YRh6As4 [P-6m2] / r²SCAN / theoretical density: 9.77 g/cm^3 / energy relative to competing phases: 6 meV per atom / cohesive energy (E_coh): 5.14 eV/atom / total density of states (TDOS) at EF: 0.49 per eV per atom
BaPt2P2 [I4/mmm] / GGA-PBEsol / theoretical density: 9.57 g/cm^3 / total density of states (TDOS) at EF: 0.69 per eV per atom
Ca(IO3)(OH) [P1] / r²SCAN / calculated smallest direct band-gap energy Eg,dir: 3.98 eV
Cs3Sn2Br9 [P63mc] / r²SCAN+rVV10 / magnetic moment per atom: 0.00 μB/atom
InGa2S3 [Cm] / HSE / volume per atom: 26.1 A^3/atom
LiGaGe [P63mc] / r²SCAN / magnetic moment per atom: 0.00 μB/atom
Tl3VO4 [Imm2] / r²SCAN / electron effective mass for density of states calculations: 3.18 m_0 / lightest principal electron mass: 0.64 m_0 / heaviest principal electron mass: 6.53 m_0 / vertical energy gap from the conduction band edge to the next band up: 0.76 eV / hole density-of-states effective mass: 1.70 m_0 / hole effective mass in the lightest direction: 0.61 m_0
PtO [P42/mmc] / r²SCAN / E_form: -0.40 eV/atom; vs expt.: formation enthalpy -71.2 kJ/mol, or -0.369 eV/atom (298 K)